Simulation summary

compound, case, functional, result
monoclinic P21/c HfO2 with 18.8% cation-site Sm doping and 4.69% of O sites vacant for charge compensation, "stress-free, one quasi-random Hf26Sm6O61 cell", r2SCAN+rVV10, effective coordination number (ECN) of Sm 6.6; mean bond length at Sm sites 2.332 Å; effective coordination number (ECN) of Hf 6.4; mean bond length at Hf sites 2.119 Å; effective coordination number (ECN) of O 3.3; mean bond length at O sites 2.142 Å
"ZrO2 in the tetragonal P42/nmc structure with Sm replacing 12.5% of the cations, charge-balanced by vacancies on 3.12% of the O sites", "stress-free, one quasi-random Zr28Sm4O62 cell", r2SCAN+rVV10, effective coordination number (ECN) of Sm 7.8; mean bond length at Sm sites 2.381 Å; effective coordination number (ECN) of Zr 6.7; mean bond length at Zr sites 2.152 Å; effective coordination number (ECN) of O 3.4; mean bond length at O sites 2.172 Å